Calculated properties

We ran HSE06 on Co17Ge7O32 [P-43m] and found that its calculated band-gap energy is 1.71 eV.

When Gd2Mo2O7 [Fd-3m] is calculated with r2SCANh, the calculated band-gap energy is 0.44 eV.